Simulation summary

Task: estimate the r²SCAN result for Sn diffusion via vacancies in hafnium carbide (HfC) (No. 225) (on Hf's site, paired with a vacancy of Hf).
Answer: tin Bader net charge in the minimum-energy state 1.06 e, m_Sn, lowest-energy state 0 μ_B, defect-induced volume change upon relaxation, lowest-energy state 3.5 Å3 and shortest Sn-C distance in the lowest-energy state 2.31 angstrom